{"compound": "trigonal CaAlSiH", "space_group": "No. 156", "method": "DFT-r2SCAN", "rms atomic displacement of calcium per Cartesian direction at 0 K [Å]": 0.056, "rms atomic displacement of aluminum per Cartesian direction at 0 K [Å]": 0.053, "rms atomic displacement of silicon per Cartesian direction at 0 K [Å]": 0.054, "rms atomic displacement of hydrogen per Cartesian direction at 0 K [Å]": 0.140}
{"compound": "La6O8Se", "space_group": "R-3", "method": "DFT-r2SCAN", "rms atomic displacement of lanthanum per Cartesian direction at 0 K [Å]": 0.035, "rms atomic displacement of oxygen per Cartesian direction at 0 K [Å]": 0.064, "rms atomic displacement of selenium per Cartesian direction at 0 K [Å]": 0.038}
{"compound": "orthorhombic SrIrO4 (strontium iridium oxide)", "space_group": "No. 57", "method": "DFT-r2SCAN", "rms atomic displacement of strontium per Cartesian direction at 0 K [Å]": 0.040, "rms atomic displacement of iridium per Cartesian direction at 0 K [Å]": 0.026, "rms atomic displacement of oxygen per Cartesian direction at 0 K [Å]": 0.056}
{"compound": "monoclinic CuMg5O6 (copper magnesium oxide)", "space_group": "No. 12", "method": "DFT-r2SCAN", "rms atomic displacement of copper per Cartesian direction at 0 K [Å]": 0.038, "rms atomic displacement of magnesium per Cartesian direction at 0 K [Å]": 0.048, "rms atomic displacement of oxygen per Cartesian direction at 0 K [Å]": 0.052}
{"compound": "rhombohedral Hf6ON", "space_group": "No. 148", "method": "DFT-r2SCAN", "rms atomic displacement of hafnium per Cartesian direction at 0 K [Å]": 0.029, "rms atomic displacement of oxygen per Cartesian direction at 0 K [Å]": 0.052, "rms atomic displacement of nitrogen per Cartesian direction at 0 K [Å]": 0.050}
{"compound": "Ba3Nb2O7", "space_group": "I4/mmm", "method": "DFT-r2SCAN", "rms atomic displacement of barium per Cartesian direction at 0 K [Å]": 0.036, "rms atomic displacement of niobium per Cartesian direction at 0 K [Å]": 0.031, "rms atomic displacement of oxygen per Cartesian direction at 0 K [Å]": 0.058}
{"compound": "cubic Fr2LiCeBr6 (francium lithium cerium bromide)", "space_group": "No. 225", "method": "r2SCAN+U", "rms atomic displacement of francium per Cartesian direction at 0 K [Å]": 0.050, "rms atomic displacement of lithium per Cartesian direction at 0 K [Å]": 0.118, "rms atomic displacement of cerium per Cartesian direction at 0 K [Å]": 0.040, "rms atomic displacement of bromine per Cartesian direction at 0 K [Å]": 0.060}
{"compound": "hexagonal Yb-Cd-Pb compound YbCdPb", "space_group": "No. 189", "method": "DFT-r2SCAN", "rms atomic displacement of ytterbium per Cartesian direction at 0 K [Å]": 0.041, "rms atomic displacement of cadmium per Cartesian direction at 0 K [Å]": 0.047, "rms atomic displacement of lead per Cartesian direction at 0 K [Å]": 0.037}
{"compound": "monoclinic La2Br5 (lanthanum bromide)", "space_group": "No. 11", "method": "r2SCAN+rVV10", "rms atomic displacement of lanthanum per Cartesian direction at 0 K [Å]": 0.039, "rms atomic displacement of bromine per Cartesian direction at 0 K [Å]": 0.048}
{"compound": "RbCaBr3", "space_group": "Pnma", "method": "r2SCAN+rVV10", "rms atomic displacement of rubidium per Cartesian direction at 0 K [Å]": 0.061, "rms atomic displacement of calcium per Cartesian direction at 0 K [Å]": 0.054, "rms atomic displacement of bromine per Cartesian direction at 0 K [Å]": 0.058}
{"compound": "orthorhombic cesium peroxide", "space_group": "No. 71", "method": "r2SCAN+rVV10", "rms atomic displacement of cesium per Cartesian direction at 0 K [Å]": 0.047, "rms atomic displacement of oxygen per Cartesian direction at 0 K [Å]": 0.074}
{"compound": "monoclinic Sr3Ge2P4", "space_group": "No. 14", "method": "r2SCAN+rVV10", "rms atomic displacement of strontium per Cartesian direction at 0 K [Å]": 0.044, "rms atomic displacement of germanium per Cartesian direction at 0 K [Å]": 0.041, "rms atomic displacement of phosphorus per Cartesian direction at 0 K [Å]": 0.051}